Calculated properties

* (0001)-oriented wurtzite-phase ZnO, surface-hydroxylated to 5.6 bridging OH groups/nm², surface Zn atom (bonded to 3 O, and to N of the adsorbate; 1.1 Å below the adsorbate-free surface's top heavy atom) beside the adsorbed product of the step O-H* + In(NMe2)3 → O-In(NMe2)2* + HNMe2, adsorption density 0.92 nm⁻²: PBEsol ΔSCF on r2SCAN+rVV10 geometries (remark: its lab check passed, but had no case like this; the slab has an unscreened polarization field; the slab's own field lowers the top's lines by roughly 0.2 eV against the substrate's; its calibration, in a metal, may not carry over; the product may have lower forms; less sure, as electrons probably drifted into a level that the hole pulls down) core-level Zn 2p3/2 binding energy (from the vacuum level of the adsorbate-free surface, calibrated to one measured line) 1024.24 eV